Simulation summary

PtSSe, sheet, -2% biaxial strain in its plane
functional: DFT-PBEsol
strain energy per atom: 10.21 meV per atom
avg. in-plane σ$_{2D}$ (tension > 0): -2.090 N/m

BaCu2O2 (space group I41/amd), -4.5% biaxial strain in the (100) plane
functional: CHGNet 0.3.0 (machine-learned potential)
strain energy per atom: 30.16 meV per atom
mean in-plane stress σ$_{∥}$ (positive = tensile): -6.635 GPa